Computed values

crystal	space group	theory	result
Co2CuGe2	Pmma	r²SCAN	saturation magnetization 0.16 T; spin polarization of the density of states at the Fermi level 0.0 %
Rb2CaNpO4	P2/m, #10	r2SCAN+U	saturation magnetization 0.25 T
MgTi2Co3	P4/mmm	r²SCAN	saturation magnetization 0.21 T; spin polarization of the density of states at the Fermi level 40 %
alpha-cobalt dicyanamide	-	r²SCAN	saturation magnetization 0.22 T